## Ge1 Li2 Se6 W1 in R3
DFT (PBEsol) results
cell volume per atom: 22 Å³/atom